DFT results

According to DFT-PBEsol, Hf2Al in I4/mcm (lattice fixed to that of Hf2Ni) has a N(E) within ~0.2 eV of EF of 0.876 states/eV per atom, a polarization-averaged intraband plasma energy of 4.369 eV, an intraband plasma frequency ωp (E ∥ ab) of 4.070 eV, a c-axis Drude plasma frequency of 4.912 eV, an orientationally averaged ρλ figure of merit of 10.57 10⁻¹⁶ Ω m² and a resistivity–mean free path product in the basal plane of 12.16 10⁻¹⁶ Ω m².
At the vdW-DF-C09 level, HfPtSi in F-43m shows an incompressibility of 183 GPa.